1. YAgF$_4$ (space group No. 8): DFT (r2SCAN) D$_{calc}$ 5.89 g/cm3, formation energy ΔE$_{cp}$ relative to the most competing phases -5 meV atom⁻¹, cohesive energy 5.11 eV/atom
2. LaDyO$_2$Cl$_2$ (space group No. 11): r2SCAN+rVV10 K$_0$ 81 GPa
3. B3 CaTe: DFT (r2SCAN) K$_0$ 27 GPa; vs experiment: CaTe (rock-salt, Fm-3m): bulk modulus = 42 GPa
4. cubic pyrochlore Ca$_2$Ta$_2$O$_7$: r2SCAN, Reuss's bound at 300 K r2SCAN Reuss-averaged bulk modulus at room temperature 159.1 GPa
5. Ba$_3$GaO (space group No. 221): DFT (r2SCAN) D$_{calc}$ 5.16 g/cm3, formation energy ΔE$_{cp}$ relative to the most competing phases 23 meV atom⁻¹, cohesive energy 3.65 eV/atom, density of states at the Fermi energy 0.70 per eV per atom
6. ordered ZrVGe$_{0.75}$Si$_{0.25}$ (space group No. 59): DFT (r2SCAN) volume 16.8 Å^3/atom
7. Hf$_2$RuOs (space group No. 225): DFT (r2SCAN) Wulff-averaged surface energy 2.80 J m-2, fraction of the Wulff shape covered by the predominant {hkl} family 51 %, Wulff shape flatness 1, crystal elongation from the Wulff construction 1, Wulff crystal sphericity 0.96, E$_f$ of a 5 nm nanoparticle -0.455 eV/atom
8. spinel Na$_2$WO$_4$: DFT (r2SCAN) optical dielectric constant calculated with r2SCAN 2.73